Simulation summary

With r2SCAN, we obtain for AlInAg2Se4 [I-4, No. 82] an enthalpy of formation of -0.64 eV per atom.
With r2SCAN+D3(BJ), we obtain for Sn2TeSe5S [Cm, No. 8] an enthalpy of formation of -0.30 eV per atom.